First-principles data

PBEsol on r2SCAN+rVV10 geometries predicts that a zero-bias junction of w-Zn$_{0.67}$Mg$_{0.33}$O(0001) with Al-terminated IrAl(001) on both sides (8 cation layers, chemically ordered alloy with zigzag chains of the minority cation, CsCl-structured IrAl strained to fit the film, single ferroelectric domain) (remark: not checked against measurements; the electrode is strained by up to 6.2%; an interface reacted; a band edge is near the Fermi level in r2SCAN+rVV10, so carriers may spill into the film) has an E$_{⊥}$ in the film (normal to the film plane, negative if opposing P) of 3.2 MV/cm. PBEsol on r2SCAN+rVV10 geometries gives a wurtzite Al$_{0.67}$Sc$_{0.33}$N(0001) capacitor with short-circuited Mo(110) electrodes (8 cation planes thick, ordered alloy with zigzag chains of the rarer cation, bcc Mo strained to fit the film, single domain, with In in place of all the outermost cations at its top interface, polarized toward the top interface) (remark: not checked against measurements; an interface reacted) an E$_{⊥}$ in the film (normal to the film plane, negative if opposing P) of 1.2 MV/cm. r2SCAN+rVV10 gives a wurtzite Al$_{0.86}$B$_{0.14}$N(0001) capacitor with short-circuited Mo(111) electrodes (8 cation layers, cation-ordered alloy with the minority species in zigzag chains, body-centered cubic Mo strained into lattice match with the film, sharp-interface monodomain model) (remark: not checked against measurements) an E$_{⊥}$ in the film (normal to the film plane, negative if opposing P) of -4.8 MV/cm. TASK on r2SCAN+rVV10 geometries predicts that an orthorhombic (Pca2_1) ZrO$_{2}$(001) ferroelectric capacitor with Mo(110) electrodes at zero bias (8 cation planes thick, bcc Mo strained to fit the film, abrupt single-domain model, polarization counted from cubic fluorite, with 1/2 N added for each outermost cation at its top interface, polarized toward the top interface) (remark: not checked against measurements) has an E$_{⊥}$ in the film (normal to the film plane, negative if opposing P) of -3.4 MV/cm. RPBE on r2SCAN+rVV10 geometries gives the VN/o-HfO$_{2}$/VN stack in short circuit ((001)-oriented Pca2_1 film, N-terminated (111) electrodes) (d = 8 cation planes, B1-phase VN strained to be commensurate with the film, one domain, abrupt junctions, P referred to the cubic fluorite parent phase) (remark: not checked against measurements; an electrode reconstructed) an E$_{⊥}$ in the film (normal to the film plane, negative if opposing P) of 11.3 MV/cm. PBEsol on r2SCAN+rVV10 geometries predicts that an orthorhombic (Pca2_1) HfO$_{2}$(001) ferroelectric capacitor with Pt(111) electrodes at zero bias (thickness 8 cation planes, fcc-Pt strained in plane to the ferroelectric, atomically sharp interfaces, monodomain, polarization with respect to the cubic fluorite phase) (remark: not checked against measurements; the electrode is strained by up to 6.2%; an electrode reconstructed) has an E$_{⊥}$ in the film (normal to the film plane, negative if opposing P) of 3.0 MV/cm. LDA on r2SCAN+rVV10 geometries predicts that the RuO$_{2}$/o-Hf$_{0.5}$Zr$_{0.5}$O$_{2}$/RuO$_{2}$ stack in short circuit ((001)-oriented Pca2_1 film, O-terminated (100) electrodes) (8 cation planes thick, ordered alloy, rutile RuO2 strained to fit the film, abrupt single-domain model, polarization counted from cubic fluorite, with 1/2 O added and 1/2 H added for each outermost cation at its top interface, polarized toward the top interface) (remark: not checked against measurements; sensitive to spin) has an E$_{⊥}$ in the film (normal to the film plane, negative if opposing P) of 0.7 MV/cm. TASK on r2SCAN+rVV10 geometries gives an orthorhombic (Pca2_1) ZrO$_{2}$(111) ferroelectric capacitor with Ru(0001) electrodes at zero bias (6 cation planes thick, hcp Ru strained to fit the film, abrupt single-domain model, polarization counted from cubic fluorite, with 1/2 O removed and 1/2 N added for each outermost cation at its top interface, polarized away from the top interface) (remark: not checked against measurements) an E$_{⊥}$ in the film (normal to the film plane, negative if opposing P) of 2.5 MV/cm. TASK on r2SCAN+rVV10 geometries gives an MFM capacitor at 0 V (ferroelectric: tetragonal P4mm PbZr$_{0.5}$Ti$_{0.5}$O$_{3}$ (001), both electrodes: Rh (001)) (16 cation planes thick, ending in (Zr,Ti)O2 below and PbO above, ordered alloy, fcc Rh strained to fit the film, single domain, polarized toward the top interface) (remark: not checked against measurements; the electrode is strained by up to 6.0%) an E$_{⊥}$ in the film (normal to the film plane, negative if opposing P) of -1.1 MV/cm. LDA on r2SCAN+rVV10 geometries predicts that an orthorhombic (Pca2_1) Hf$_{0.5}$Zr$_{0.5}$O$_{2}$(001) ferroelectric capacitor with Au(110) electrodes at zero bias (8-cation-plane slab with ordered cations, fcc Au epitaxially strained to the slab, atomically abrupt contacts, no domain walls, zero of polarization at cubic fluorite) (remark: not checked against measurements; the electrode is strained by up to 6.0%; an electrode reconstructed) has an E$_{⊥}$ in the film (normal to the film plane, negative if opposing P) of 0.3 MV/cm. PBEsol on r2SCAN+rVV10 geometries predicts that a shorted capacitor of polar (Pca21) Hf0.5Zr0.5O2 (001) between Ta-ended TaN(111) electrodes (8 cation planes thick, ordered alloy, rock-salt TaN strained to fit the film, abrupt single-domain model, polarization counted from cubic fluorite, with 1 O added for each outermost cation at its top interface, polarized toward the top interface) (remark: not checked against measurements; an electrode reconstructed) has an E$_{⊥}$ in the film (normal to the film plane, negative if opposing P) of -1.1 MV/cm. r2SCAN+rVV10 predicts that a tetragonal-phase (P4mm) PbTiO$_{3}$ (001) capacitor with a SrO-ended SrRuO$_{3}$(001) lower electrode and a SrO-ended SrMoO$_{3}$(001) upper electrode, shorted (17 cation planes thick, ending in TiO2, cubic perovskite SrRuO3 and cubic perovskite SrMoO3 strained to fit the film, abrupt single-domain model, polarized away from the top interface) (remark: not checked against measurements; carriers spilled into the film in r2SCAN+rVV10, so barriers and fields reflect a pinned band edge, not the interface) has an E$_{⊥}$ in the film (normal to the film plane, negative if opposing P) of -3.7 MV/cm. RPBE on r2SCAN+rVV10 geometries predicts that an orthorhombic (Pca2_1) Hf$_{0.5}$Zr$_{0.5}$O$_{2}$(001) ferroelectric capacitor with W(110) electrodes at zero bias (8 cation layers thick, ordered alloy, bcc W strained to match the film, abrupt interfaces, single domain, polarization relative to cubic fluorite, 1/6 extra O per outermost cation at the top interface, P pointing toward that interface) (remark: not checked against measurements) has an E$_{⊥}$ in the film (normal to the film plane, negative if opposing P) of 2.4 MV/cm. LDA on r2SCAN+rVV10 geometries predicts that a short-circuited NiSi$_{2}$(001)/ZrO$_{2}$(001)/NiSi$_{2}$(001) capacitor with a ferroelectric Pca2_1 film and Ni-terminated electrodes (8 cation layers thick, fluorite-type NiSi$_{2}$ strained to match the film, abrupt interfaces, single domain, polarization relative to cubic fluorite) (remark: not checked against measurements; the electrode is strained by up to 5.8%) has an E$_{⊥}$ in the film (normal to the film plane, negative if opposing P) of 3.3 MV/cm. r2SCAN+rVV10 gives a shorted capacitor of polar (Pca21) HfO2 (001) between Zr(0001) electrodes (8 cation planes thick, hcp Zr strained to fit the film, abrupt single-domain model, polarization counted from cubic fluorite) (remark: not checked against measurements; the electrode is strained by up to 7.1%; an electrode reconstructed) an E$_{⊥}$ in the film (normal to the film plane, negative if opposing P) of 1.3 MV/cm. PBEsol on r2SCAN+rVV10 geometries predicts that (0001)-oriented wurtzite-type Al$_{0.67}$Sc$_{0.33}$N between Ru(0001) electrodes at zero bias (8 cation planes thick, ordered alloy with zigzag chains of the rarer cation, hcp Ru strained to fit the film, abrupt single-domain model, with 1 N added for each outermost cation at its top interface, polarized toward the top interface) (remark: not checked against measurements) has an E$_{⊥}$ in the film (normal to the film plane, negative if opposing P) of 2.4 MV/cm. r2SCAN+rVV10 predicts that a (001)-oriented ferroelectric PbZr$_{0.5}$Ti$_{0.5}$O$_{3}$ film (P4mm) sandwiched between short-circuited nickel-terminated NiAl(001) electrodes (17 cation planes thick, ending in PbO, ordered alloy, CsCl-type NiAl strained to fit the film, abrupt single-domain model) (remark: not checked against measurements) has an E$_{⊥}$ in the film (normal to the film plane, negative if opposing P) of -2.1 MV/cm. PBEsol on r2SCAN+rVV10 geometries gives a short-circuited thin-film capacitor of (001)-oriented P4mm KNbO$_{3}$ contacted by the LaO planes of two LaNiO$_{3}$(001) electrodes (17 cation planes thick, ending in NbO2, cubic perovskite LaNiO3 strained to fit the film, started as one domain, polarity named as it started) (remark: not checked against measurements; the film split into two opposed domains, so its polarization and field are only means; sensitive to the k-mesh; carriers spilled into the film in r2SCAN+rVV10, so barriers and fields reflect a pinned band edge, not the interface; rough, as the potential in the film isn't linear) an E$_{⊥}$ in the film (normal to the film plane, negative if opposing P) of -0.1 MV/cm. RPBE on r2SCAN+rVV10 geometries gives an orthorhombic (Pca2_1) ZrO$_{2}$(001) ferroelectric capacitor with W(110) electrodes at zero bias (8 cation planes thick, bcc W strained to fit the film, abrupt single-domain model, polarization counted from cubic fluorite, with 1/2 O added for each outermost cation at its top interface, polarized toward the top interface) (remark: not checked against measurements) an E$_{⊥}$ in the film (normal to the film plane, negative if opposing P) of -1.4 MV/cm. TASK on r2SCAN+rVV10 geometries gives a shorted capacitor of polar (Pca21) HfO2 (001) between Ti-ended TiN(111) electrodes (8 cation planes thick, rock-salt TiN strained to fit the film, abrupt single-domain model, polarization counted from cubic fluorite) (remark: not checked against measurements) an E$_{⊥}$ in the film (normal to the film plane, negative if opposing P) of 0.6 MV/cm. LDA on r2SCAN+rVV10 geometries gives a shorted capacitor of wurtzite ZnO (0001) between C-ended TiC(111) electrodes (8 cation planes thick, rock-salt TiC strained to fit the film, abrupt single-domain model) (remark: not checked against measurements; the electrode is strained by up to 5.7%; an electrode reconstructed; sensitive to the k-mesh; a band edge is near the Fermi level in r2SCAN+rVV10, so carriers may spill into the film) an E$_{⊥}$ in the film (normal to the film plane, negative if opposing P) of 4.4 MV/cm. LDA on r2SCAN+rVV10 geometries predicts that a wurtzite Al$_{0.86}$B$_{0.14}$N(0001) capacitor with short-circuited Ta(111) electrodes (8 cation layers, ordered zigzag-chain alloy, bcc Ta electrodes lattice-matched to the film, monodomain) (remark: not checked against measurements; an electrode reconstructed; an interface reacted) has an E$_{⊥}$ in the film (normal to the film plane, negative if opposing P) of -2.1 MV/cm. TASK on r2SCAN+rVV10 geometries predicts that an MFM capacitor at 0 V (ferroelectric: tetragonal P4mm PbZr$_{0.5}$Ti$_{0.5}$O$_{3}$ (001), both electrodes: Pt (001)) (16 cation planes thick, ending in (Zr,Ti)O2 below and PbO above, ordered alloy, fcc Pt strained to fit the film, abrupt single-domain model, polarized toward the top interface) (remark: not checked against measurements) has an E$_{⊥}$ in the film (normal to the film plane, negative if opposing P) of -1.0 MV/cm.